First-principles data

With PBEsol, we obtain for AuPdO2 (R-3m, no. 166) an atomic volume of 14.1 A^3/atom. With LDA, we obtain for Ba3HfSnPbO9 (P3m1) a ⟨ε∞⟩ of 5.112, a long-wavelength index of refraction (isotropic average) of 2.261 and a refractive index difference ne − no of -0.012. Calculations on Au2Ag2Al (I4/mmm) with r2SCAN+SOC yield an average DOS within approximately ±0.2 eV of the Fermi level of 0.253 states/eV per atom. With PBEsol, we obtain for GaCu2Ti (P4/mmm, no. 123) an average DOS within approximately ±0.2 eV of the Fermi level of 0.971 states/eV per atom, a Fermi-surface average of vF of 3.192 10⁵ m/s, a GH of 49.63 GPa, an E_Hill of 133.3 GPa, a C11 of 173.5 GPa and a C12 of 127.9 GPa.